Calculated properties

formula & space group & system & theory & remark & result \\
\hline
tetragonal CHN & - & - & PBE0 & - & calculated minimum direct energy gap 9.725 eV \\
trigonal ordered Mg$_{0.5}$Zn$_{0.5}$S$_{0.875}$Se$_{0.125}$ & P3m1 & - & hybrid DFT (HSE06) & - & lattice parameter a 3.941 angstrom; cell parameter along the c axis 25.83 angstrom; ρ 3.165 g cm⁻³; nearest-neighbor distance averaged over all atoms 2.388 angstrom \\
rhombohedral Al$_3$GaBAs$_5$ & R3m & R3m ordered phase, 21% dissimilar pairs & PET-MAD-S 1.6+D3(BJ) (machine-learned potential) & - & formation energy from the elements -0.34 eV/atom \\
cubic GaAu$_2$Mg & Fm$\bar{3}$m & - & hybrid DFT (HSE06) & doubtful & mean Fermi velocity ⟨v$_F$⟩ 14.18 10⁵ m/s \\
Co3Si & Fm-3m & - & TASK & - & magnetic moment 1.18 Bohr magnetons per atom \\
Ge2HfCl7F & Cm & - & r²SCAN+rVV10 & - & mean first-shell distance at the Hf site 1.912 angstrom \\
cubic NbAlCa$_2$O$_6$ & Fm$\bar{3}$m & - & vdW-DF2 & - & formation energy from the elements -3.36 eV/atom \\
trigonal Cu$_5$MgS$_5$Se & P3m1 & - & DFT (LDA) & - & V/N 17.9 Å^3/atom \\
CaCdPH & P63mc & - & DFT-PBEsol & - & V/N 18.4 Å^3/atom \\
tetragonal AlWO$_4$ & I4$_1$/a & - & PET-MAD-S 1.6 (machine-learned potential) & - & energy relative to the C2/m ordering 139.3 meV/atom \\
tetragonal GaSc$_5$As$_6$ & P4/mmm & - & hybrid DFT (HSE06) & - & calculated band-gap energy 0.00 eV \\
tetragonal NiMoTi$_2$ & P4/mmm & in the Ti$_2$MoPd lattice & MACE-MPA-0 (machine-learned potential) & - & arithmetic mean of the Voigt and Reuss shear moduli 42.14 GPa; E$_{Hill}$ 112.3 GPa; elastic stiffness constant C$_{11}$ 199.9 GPa; elastic stiffness constant C$_{12}$ 77.38 GPa; elastic stiffness constant C$_{13}$ 65.13 GPa; elastic stiffness constant C$_{33}$ 192.1 GPa \\